DFT results

Compound & System & Theory & Average distance from each atom to its closest neighbor [Å] & Film thickness (nucleus to nucleus) [Å] & Separation of the closest pair of atoms [Å] \\
\hline
(001) rutile MoO$_2$ surface & t$_{film}$ = 6.3 Å & DFT-PBEsol & 1.864 & 4.640 & 1.846 \\